First-principles data

| Compound | Case | Functional | Remark | W 4f7/2 BE (vs. E_F, one-point calibration to experiment) [eV] | W 4f7/2 CLS relative to the substrate component [eV] |
|---|---|---|---|---|---|
| bare W(110) | surface W atom (bonded to 10 W, and to N and C of the adsorbate; 0.1 Å above the adsorbate-free surface's top heavy atom; one of 2 alike) beside intact adsorbed 1,3-dimethylimidazol-2-ylidene, coverage 0.88 per nm² | PBEsol ΔSCF on r2SCAN+rVV10 geometries | its lab check passed, but had no case like this | 31.48 | 0.09 |